Computed values

Calculations on Li(i) in gallium aluminum phosphide (Ga3AlP4) in P-43m (ordered alloy, at the chemical-potential limit that minimizes the defect formation energy, μ_Li = -0.9 eV referenced to the element) with r2SCAN with HSE06 band edges (remark: a lower state may be missing; not checked against measurements) yield a defect formation energy at the valence band maximum (q = +1) of -0.54 eV and a defect formation enthalpy with the Fermi energy at midgap of 0.61 eV.